| Crystal | System | Functional | Remark | net GPC (Ir, 100 °C) [atoms/nm²] |
|---|---|---|---|---|
| Ir thermal ALD on Ir(111) with Ir(C2H4)2(acac) as precursor and (CH3)3CNH2 as co-reactant | doses: 10 Pa for 2 s then 100 Pa for 10 s, with 5 s purges, acac: acetylacetonate | a mean-field microkinetic model on r2SCAN+rVV10//rev-vdW-DF2 (worse than guessing on published processes) | this model missed its lab check; the model has no sink for the precursor's carbon, so any that stays limits growth; no growth of Ir, with solid C favoured; that may be false, as this functional puts deposition too far uphill; not yet steady | 0.00 |